First-principles data

Zn_Hf defect near the interface between amorphous HfO2 and the amorphous InGa3Zn2O8 beneath it (2.5 Å deep in the a-HfO2 layer measured from interface 2, bonded to 6 O) was studied in r²SCAN (remark: one site in one model; one charge is only metastable; the glass itself may hold the carrier; includes a wider rearrangement of the stack; involves a charge at which the stack's own anions bond to each other; not converged with the cell's size; the same calculation in HSE06 missed its lab check), where its trap energy E_T − E_V for the +1/0 transition, with respect to the a-InGa3Zn2O8 valence band equals -0.08 eV.
Within HSE06, C_O with added H near the a-Al2O3/a-InGa3Zn2O8 interface (within non-crystalline InGa3Zn2O8, 1.0 Å from interface no. 1) (remark: one site in one model; one charge is only metastable; the glass itself may hold the carrier; the passivant doesn't stay bonded at the defect; includes a wider rearrangement of the stack; an unsure charge correction; its depth differs with its charge; this method missed its lab check) is found to have a trap energy E_T − E_V for the +7/-1 transition, with respect to the a-InGa3Zn2O8 valence band of 2.89 eV.